r2SCAN predicts that monoclinic YTiNbO6 in P21/c, no. 14 has an elastic shear modulus of 79 GPa and a Young's modulus of 205 GPa.
r2SCAN gives rhombohedral TaNb2C2 in R-3m, no. 166 an elastic shear modulus of 147 GPa and a Young's modulus of 373 GPa.
r²SCAN+U predicts that trigonal MnTi2S6 in P-3m1, no. 164 has an elastic shear modulus of 20 GPa and a Young's modulus of 49 GPa.
r2SCAN predicts that tetragonal Zr2Ga in I4/mcm, no. 140 has an elastic shear modulus of 60 GPa and a Young's modulus of 152 GPa.
r2SCAN gives rhombohedral GaGeO2 in R3m, no. 160 an elastic shear modulus of 47 GPa and a Young's modulus of 110 GPa.
r2SCAN gives orthorhombic Ho2Mg3Ni2 in Cmmm, no. 65 an elastic shear modulus of 27 GPa and a Young's modulus of 70 GPa.
PBEsol predicts that hexagonal AgZn5 in P-62m, no. 189 has an elastic shear modulus of 57 GPa and a Young's modulus of 144 GPa.
r²SCAN+rVV10 gives CuCd2AlSe2S2 in Cm an elastic shear modulus of 15 GPa and a Young's modulus of 40 GPa.
r2SCAN predicts that BaCuScS3 in Cmcm has an elastic shear modulus of 39 GPa and a Young's modulus of 98 GPa.
r2SCAN predicts that beta-Ti3Au in Pm-3n, no. 223 has an elastic shear modulus of 77 GPa and a Young's modulus of 195 GPa.
r²SCAN+U predicts that Na4Cu3FeO8 in P2/m has an elastic shear modulus of 53 GPa and a Young's modulus of 130 GPa.
r²SCAN+rVV10 predicts that zincblende GaBi in F-43m, no. 216 has an elastic shear modulus of 24 GPa and a Young's modulus of 62 GPa.
r²SCAN+rVV10 gives MgCdZn2Te4 in I-42m an elastic shear modulus of 18 GPa and a Young's modulus of 47 GPa.
r2SCAN predicts that cubic Li2AuZn in F-43m, no. 216 has an elastic shear modulus of 22 GPa and a Young's modulus of 59 GPa.
r2SCAN gives rhombohedral MnIr2Al4 in R-3m, no. 166 an elastic shear modulus of 86 GPa and a Young's modulus of 220 GPa.
r2SCAN predicts that Hf3ZrO in C2/m has an elastic shear modulus of 77 GPa and a Young's modulus of 196 GPa.
r²SCAN+rVV10 predicts that monoclinic As2Se2S in C2/m, no. 12 has an elastic shear modulus of 20 GPa and a Young's modulus of 47 GPa.
r2SCAN predicts that BaTe3 in P-421m has an elastic shear modulus of 17 GPa and a Young's modulus of 42 GPa.
PBEsol gives monoclinic Sr2ZnAl3 in Cm, no. 8 an elastic shear modulus of 33 GPa and a Young's modulus of 80 GPa.
r2SCAN predicts that Ga27As25N2 in P1 has an elastic shear modulus of 49 GPa and a Young's modulus of 121 GPa.
r2SCAN predicts that monoclinic Zr4AsTe5 in C2/m, no. 12 has an elastic shear modulus of 36 GPa and a Young's modulus of 88 GPa.
r²SCAN+rVV10 gives hexagonal Li5Sr2Al5 in P-6m2, no. 187 an elastic shear modulus of 27 GPa and a Young's modulus of 64 GPa.
r2SCAN gives monoclinic Fe8Co2Ge in C2/m, no. 12 an elastic shear modulus of 92 GPa and a Young's modulus of 235 GPa.
r2SCAN predicts that orthorhombic CrAlB in Cmcm, no. 63 has an elastic shear modulus of 160 GPa and a Young's modulus of 380 GPa.